Simulation summary

OH-terminated amorphous SiO2 (4.1 OH nm⁻²), (cyclopentadienyl)tris(dimethylamido)hafnium adsorbed on a full inhibitor layer of bis(dimethylamino)dimethylsilane (bound by SiMe2(NMe2)2 + H* → SiC4H12N* + C2H7N; 2.1 per nm²), less one molecule per cell,, 1.45 nm² slab cell, gas phase at 10 Pa | transition-state theory on HSE06-D3(BJ)//r2SCAN+rVV10 (remark: not checked against measurements; one patch of a glass that a learned potential made; the reference layer relaxed to a lower form; the slab has a lower form; with estimated vibrations) | log10 of the equilibrium fractional coverage by the intact molecule, ignoring reactions (250 °C) -6.9
bare W(110), tetrakis(dimethylamido)hafnium adsorbed on a full inhibitor layer of 3-hexyne (bound by hexyne → C6H9* + ½ H2; 3.4 per nm²), less one molecule per cell,, 1.48 nm² cell, gas at 10 Pa | transition-state theory on r2SCAN+rVV10 (remark: not checked against measurements; with estimated vibrations) | log10 of the equilibrium fractional coverage by the intact molecule, ignoring reactions (250 °C) -7.6
amorphous Si3N4 with surface densities of 4.3 NH2 and 4.3 NH per nm², dichlorobis(cyclopentadienyl)hafnium adsorbed, 1.16 nm² slab cell, gas phase at 10 Pa | transition-state theory on r2SCAN+rVV10 (remark: not checked against measurements; one patch of a glass that a learned potential made; the reference surface relaxed to a lower form; the slab has a lower form) | log10 of the equilibrium fractional coverage by the intact molecule, ignoring reactions (250 °C) -5.5
bare Ru(0001) surface, H2O adsorbed on a full inhibitor layer of ethanethiol (bound by EtSH → C2H5S* + ½ H2; 6.3 per nm²), 1.57 nm² slab cell, gas phase at 10 Pa | transition-state theory on rev-vdW-DF2//r2SCAN+rVV10 (remark: r2SCAN+rVV10 missed its lab check on layers' densities and losses) | log10 of the equilibrium fractional coverage by the intact molecule, ignoring reactions (250 °C) -11.6
clean (100)-oriented TiN surface, (1-ethyl-1,4-cyclohexadiene)(ethylbenzene)ruthenium adsorbed on a full inhibitor layer of aniline (bound by aniline → C6H6N* + ½ H2; 4.5 per nm²), less one molecule per cell,, 1.78 nm² slab cell, gas phase at 10 Pa | transition-state theory on rev-vdW-DF2//r2SCAN+rVV10 (remark: not checked against measurements; its electronic state is in doubt; with estimated vibrations) | log10 of the equilibrium fractional coverage by the intact molecule, ignoring reactions (250 °C) -8.8
OH-terminated amorphous Al2O3 (7.2 OH nm⁻²), Mo(CO)6 adsorbed on a full inhibitor layer of 2,2,6,6-tetramethyl-3,5-heptanedione (enol) (bound by Hthd + OH* → C11H19O2* + H2O; 1.8 per nm²), less one molecule per cell,, 1.11 nm² slab cell, gas phase at 10 Pa | transition-state theory on r2SCAN+rVV10 (remark: not checked against measurements; one patch of a glass that a learned potential made; the slab has a lower form; with estimated vibrations) | log10 of the equilibrium fractional coverage by the intact molecule, ignoring reactions (250 °C) -6.1